{"compound": "Mg15ZnSe8S8", "space_group": "Fmm2", "method": "r2SCANh", "volume [Å³/atom]": 24}
{"compound": "Al2 Co1 F9", "space_group": "P-3m1", "method": "r²SCAN", "flatness of the equilibrium shape": 1, "share of the equilibrium shape on its main form of face [%]": 50, "mean surface energy of the equilibrium shape [J/m²]": 0.704, "formation energy of a 5 nm particle [eV per atom]": -3.186}
{"compound": "Ge1 Ni2 Sr1", "space_group": "P63/mmc", "method": "r²SCAN", "magnetic moment [μB/atom]": 0.0}
{"compound": "MnNi4Al3", "space_group": "R-3m", "system": "(11-20) surface", "method": "r²SCAN", "work function [eV]": 4.8}
{"compound": "In1 Pd1 Zn1(1 3 0) surface", "space_group": "Cmcm", "method": "r²SCAN", "work function [eV]": 4.2}
{"compound": "Cu1 O8 Ta3", "space_group": "C2/m", "method": "HSE", "calculated band gap [eV]": 2.5}
{"compound": "In1 Se1 Y2", "space_group": "R-3m", "method": "r2SCAN+rVV10", "density [g/cm³]": 5.85, "energy above competing phases [meV/atom]": 41, "cohesive energy [eV/atom]": 4.81, "states at Fermi level [per eV per atom]": 0.42}
{"compound": "Ag2 S1 Se2 Sn1", "space_group": "Cmc21", "method": "HSE06 with spin-orbit coupling where it matters, averaged at 300 K, over all directions", "mean hole mass in HSE06 [mₑ]": 1.47}
{"compound": "Al2 Ge1 N4 Zn1", "space_group": "I-42m", "system": "interstitial Cl atom (Cl_i)", "method": "r2SCAN, against HSE06's band edges", "defect's donor level, below the conduction-band bottom [eV]": 0.72, "defect's acceptor level, above the valence-band top [eV]": 3.50, "defect's deepest level, from the nearer band edge [eV]": 1.53}
{"compound": "wolframite-type MgMoO4", "system": "interstitial Ga atom (Ga_i)", "method": "the study of a defect (r2SCAN, against HSE06's band edges)", "defect's formation energy in mid-gap, under the growth that favours it [eV]": -0.66, "interstitial's formation energy in mid-gap, from its element [eV]": -2.47}
{"compound": "Be1 C1 N2", "space_group": "I-4m2", "method": "r²SCAN", "shear modulus [GPa]": 39, "Young's modulus [GPa]": 107}
{"compound": "Nb2 Ta5 W5(3 1 -3) surface", "space_group": "C2/m", "method": "r²SCAN", "work function [eV]": 4.8}